| crystal | symmetry | case | theory | ¹H isotropic hyperfine coupling constant [MHz] | T(¹H) (A∥ = A_iso + 2T) [MHz] | atomic spin population (Voronoi partitioning) [electrons] |
|---|---|---|---|---|---|---|
| ordered Hf0.5Zr0.5O2 | Pc, #7 | Y–H defect pair (Y_{Hf}–H_{i}), polar orthorhombic phase, Hf and Zr in alternate (001) planes, charge +1, spin 1/2, about C1 symmetry, nucleus: H with 1 O at 0.97 Å, 1 Hf at 2.42 Å, 1 Zr at 2.42 Å and 1 Y at 2.74 Å, part of the defect, 2.97 Å from the atom with the most spin | hybrid DFT (HSE06) | -0.03 | 2.44 | -0.002 |